Calculated properties

At the DFT-PBEsol level, the (0001) surface plane of Li₂Sc₆Sb₃Se₆ [P3̄1m] shows a surface energy per unit area of 0.23 J m⁻².
At the DFT-HSE06 level, Ba₂Sr₂ZrW₃O₆N₆ [Cc] shows a computed smallest direct band-gap energy Eg,dir of 3.20 eV and a computed Eg^SOC of 1.72 eV.
According to DFT-HSE06, TiAs₂O₅ [P4̄2₁m] has a magnetic moment of 0.00 μB per atom.
At the DFT-r2SCAN level, Ti₁₆N₂₁ [C2/m] shows a cell volume per atom of 10.6 Å³ per atom.
At the DFT-r2SCAN level, Lu₄Sc₂Hf₄C₈Bi [P2/m] shows a bulk modulus K of 113 GPa.
According to DFT-HSE06, SrLaCrGeO₆ [F4̄3m] has a computed energy band gap of 3.65 eV.
At the the study of adsorption in HSE06 (starting from r2SCAN+rVV10's structures) level, the (101̄16) surface plane of Ca₃HfP₂Se₂ [R3̄m] shows a CO adsorption energy (HSE06) of -0.68 eV.
At the DFT-r2SCAN level, VTcSi₄ [Cmmm] shows a ΔHf of -0.50 eV per atom.